First-principles data

manganese-boron amorphous alloy (75 at.% Mn and 25 at.% B) by r2SCAN (remark: a learned potential made the glass; this method failed its lab check) -> lattice thermal conductivity κL at 300 K 0.80 W/mK
Fe0.56B0.31Sc0.13 amorphous alloy by r2SCAN (remark: a learned potential made the glass; this method failed its lab check) -> lattice thermal conductivity κL at 300 K 0.79 W/mK
Co0.49Fe0.24Zr0.15Si0.12 amorphous alloy by r2SCAN (remark: a learned potential made the glass; this method failed its lab check) -> lattice thermal conductivity κL at 300 K 0.77 W/mK
amorphous Fe83P12Co5 by r2SCAN (remark: a learned potential made the glass; this method failed its lab check) -> lattice thermal conductivity κL at 300 K 0.89 W/mK
Co0.75B0.15Fe0.1 amorphous alloy by r2SCAN (remark: a learned potential made the glass; this method failed its lab check) -> lattice thermal conductivity κL at 300 K 0.96 W/mK
Co0.6Fe0.19B0.16Si0.05 amorphous alloy by r2SCAN (remark: a learned potential made the glass; this method failed its lab check) -> lattice thermal conductivity κL at 300 K 0.94 W/mK
amorphous Co65B25Ta10 by r2SCAN (remark: a learned potential made the glass; this method failed its lab check) -> lattice thermal conductivity κL at 300 K 0.71 W/mK
amorphous Fe50Co31B13C6 by r2SCAN (remark: a learned potential made the glass; this method failed its lab check) -> lattice thermal conductivity κL at 300 K 0.91 W/mK